{"formula": "Sc4InN5", "sg": "Immm", "xc": "r2SCAN+rVV10", "directionally averaged hole effective mass (harmonic mean) [m_e]": 0.487}
{"formula": "In3GaP4", "sg": "P-43m", "case": "biaxially strained by +2.4% in the (111) plane", "xc": "PBE+D3(BJ)+SOC", "directionally averaged hole effective mass (harmonic mean) [m_e]": 0.138}
{"formula": "In2GaAl2N5", "sg": "R3m", "xc": "mBJ", "directionally averaged hole effective mass (harmonic mean) [m_e]": 0.705}
{"formula": "RbGeBrI2", "sg": "Cm", "xc": "DFT-PBEsol", "directionally averaged hole effective mass (harmonic mean) [m_e]": 0.123}